Simulation summary

## Hf4Al4C7 in #164
DFT-r2SCAN results
shear modulus μ: 158 GPa
elastic modulus: 379 GPa

## YPd in #63
DFT-r2SCAN results
shear modulus μ: 28 GPa
elastic modulus: 77 GPa

## InGaAsTe in #160
DFT-r2SCAN results
shear modulus μ: 28 GPa
elastic modulus: 72 GPa

## La4NdRu4As2P2O6 in #107
DFT-r2SCAN results
shear modulus μ: 45 GPa
elastic modulus: 116 GPa

## MgPdAs in F-43m
DFT (LDA) results
shear modulus μ: 26 GPa
elastic modulus: 72 GPa

## BiVWO6 in Pna21
r2SCAN+U results
shear modulus μ: 77 GPa
elastic modulus: 193 GPa

## DyErNi3P3O in #129
DFT-r2SCAN results
shear modulus μ: 64 GPa
elastic modulus: 166 GPa

## Cu6GeSi in Fm-3m
DFT-r2SCAN results
shear modulus μ: 58 GPa
elastic modulus: 154 GPa

## MnBe2Al4 in #63
DFT-r2SCAN results
shear modulus μ: 65 GPa
elastic modulus: 161 GPa

## BaMgZnS3 in Pmn21
DFT-r2SCAN results
shear modulus μ: 17 GPa
elastic modulus: 45 GPa

## NaCaTi2W2Co4GeAs5 in #6
DFT-r2SCAN results
shear modulus μ: 58 GPa
elastic modulus: 148 GPa

## RaSiO3 in P63/mmc
DFT-r2SCAN results
shear modulus μ: 47 GPa
elastic modulus: 122 GPa

## Lu3CdO in #221
DFT-r2SCAN results
shear modulus μ: 66 GPa
elastic modulus: 161 GPa

## NaSn6As7 in #148
DFT-r2SCAN results
shear modulus μ: 40 GPa
elastic modulus: 98 GPa

## Li2PtIn in #194
DFT-r2SCAN results
shear modulus μ: 17 GPa
elastic modulus: 46 GPa

## LiBe2AlGe4S8Cl8 in #1
DFT-r2SCAN results
shear modulus μ: 6 GPa
elastic modulus: 17 GPa

## Ge2Te3 in #162
DFT-r2SCAN results
shear modulus μ: 11 GPa
elastic modulus: 27 GPa

## TaVO5 in #9
r2SCAN+U results
shear modulus μ: 73 GPa
elastic modulus: 183 GPa

## YbMn4Be10As10 in #12
DFT-r2SCAN results
shear modulus μ: 48 GPa
elastic modulus: 121 GPa

## NaBaAsS3 in #147
r2SCAN+D3 results
shear modulus μ: 12 GPa
elastic modulus: 31 GPa

## AgZn2AlSe4 in #121
DFT-r2SCAN results
shear modulus μ: 24 GPa
elastic modulus: 63.8 GPa

## tribarium tungstate in #15
r2SCAN+U results
shear modulus μ: 37 GPa
elastic modulus: 97 GPa

## MnFeNi2B3 in Pnma
DFT-r2SCAN results
shear modulus μ: 133 GPa
elastic modulus: 335 GPa

## Tl4AgGaTe4 in P-42m
DFT-r2SCAN results
shear modulus μ: 3 GPa
elastic modulus: 9 GPa

## K3SbTe3 in #198
r2SCAN+rVV10 results
shear modulus μ: 8 GPa
elastic modulus: 19 GPa

## Zr5N4 in #164
r2SCAN+D4 results
shear modulus μ: 106 GPa
elastic modulus: 275 GPa

## CaAl3(NO2)F12 in Cmcm
r2SCAN+rVV10 results
shear modulus μ: 37 GPa
elastic modulus: 93 GPa

## Sc6RuN4 in #139
DFT-r2SCAN results
shear modulus μ: 106 GPa
elastic modulus: 263 GPa

## LuMoO4 in #15
r2SCAN+U results
shear modulus μ: 80 GPa
elastic modulus: 208 GPa

## Mn2HF3 in #84
DFT-r2SCAN results
shear modulus μ: 29 GPa
elastic modulus: 79 GPa

## TiNb2 in P-3m1
r2SCAN+rVV10 results
shear modulus μ: 12 GPa
elastic modulus: 34 GPa

## ScWO4 in #12
DFT-r2SCAN results
shear modulus μ: 96 GPa
elastic modulus: 250 GPa